DFT (r2SCAN) gives FeO2I in C2/m a density of states within about 0.4 eV of the Fermi energy of 0.419 states/eV per atom and a highest spin moment of any atom of 3.905 Bohr magnetons.